According to r2SCAN molecular dynamics, the recoil ejection of SiI from the surface of H-terminated Si(100)-(2×1) (initially one H per dimer atom) with 3.4 H atoms per nm² replaced by I (kick along the outward normal to the group SiI as a whole, which has 3 Si-Si bonds to the surface and whose Si lies 2.27 Å below the highest atom, 1.18 nm² cell at 0 K, one trajectory after a recoil of 31.27 eV, the departing fragment being the kicked atoms with any ligands that hung on them, less any that have broken away) has a Δz of the departing fragment at 8.52 fs of 0.53 angstrom, a Δz of the departing fragment at 17.23 fs of 1.05 angstrom, a Δz of the departing fragment at 26.04 fs of 1.57 angstrom, a Δz of the departing fragment at 34.98 fs of 2.07 angstrom, a Δz of the departing fragment at 44.04 fs of 2.56 angstrom and a Δz of the departing fragment at 53.25 fs of 3.06 angstrom.
According to r2SCAN molecular dynamics, the recoil ejection of HfCl from the surface of (-111) facet of monoclinic HfO2, bare before replacement of O by 2 Cl at 3.1 nm⁻² (collective outward surface-normal recoil of 25.31 eV on HfCl with its co-shared ligands, 4 Hf-O, 1 Hf-Cl and 1 Cl-Hf substrate bonds, Hf 2.33 Å below the highest atom, 1.31 nm² cell, 0 K, one trajectory, ejecta = kicked atoms and ligands that came along, less those that separated) has a Δz of the departing fragment at 10.63 fs of 0.50 angstrom, a Δz of the departing fragment at 22.72 fs of 1.04 angstrom, a Δz of the departing fragment at 35.86 fs of 1.57 angstrom, a Δz of the departing fragment at 49.74 fs of 2.08 angstrom, a Δz of the departing fragment at 64.61 fs of 2.56 angstrom and a Δz of the departing fragment at 81.33 fs of 3.03 angstrom.
At the r2SCAN molecular dynamics level, the recoil ejection of AlF from the surface of fluorinated α-Al2O3(0001), with 15.3 bridging F per nm², then modified (O replaced by 2 F: 0.7 per nm²) (collective outward surface-normal recoil of 13.75 eV on AlF with its co-shared ligands, 2 Al-O, 3 Al-F and 1 F-Al substrate bonds, Al 3.50 Å below the highest atom, 1.37 nm² cell, 0 K, one trajectory, ejecta = kicked atoms and ligands that came along, less those that separated) (remark: may be off, as the trajectory didn't conserve energy well) shows a Δz of the departing fragment at 81.6 fs of 3.53 angstrom, a Δz of the departing fragment at 102.02 fs of 4.04 angstrom, a Δz of the departing fragment at 131.64 fs of 4.52 angstrom, a Δz of the departing fragment at 165.58 fs of 5.01 angstrom and a Δz of the departing fragment at 365.52 fs of 5.52 angstrom.
At the r2SCAN molecular dynamics level, the recoil ejection of GaCl from the surface of OH-bearing amorphous InGaZnO4 in reconstructed form, with HCl added at 1.7 per nm² (outward normal recoil of the entire GaCl group, E = 9.045 eV (3 Ga-O bonds to the substrate, Ga depth 1.71 Å from the topmost atom), 1.16 nm² lateral cell, 0 K, 1 trajectory, ejected fragment = kicked atoms + ligands carried along − any that split off) (remark: may be off, as the trajectory didn't conserve energy well; a learned potential made the glass) shows a Δz of the departing fragment at 13.3 fs of 0.53 angstrom, a Δz of the departing fragment at 26.8 fs of 1.00 angstrom, a Δz of the departing fragment at 44.8 fs of 1.51 angstrom, a Δz of the departing fragment at 68.8 fs of 2.02 angstrom, a Δz of the departing fragment at 100.3 fs of 2.51 angstrom and a Δz of the departing fragment at 139.3 fs of 3.02 angstrom.